Ge3TaSb23Se43 (R3) | r²SCAN+rVV10 | V/N 34 Å³ per atom
Cs₂HSb (P4/nmm) | r²SCAN+rVV10 | V/N 47 Å³ per atom
CoRh3O6 (Pc) | r²SCAN+U | V/N 10 Å³ per atom
AgO₆PSc₂ (P2₁) | r²SCAN+rVV10 | V/N 12 Å³ per atom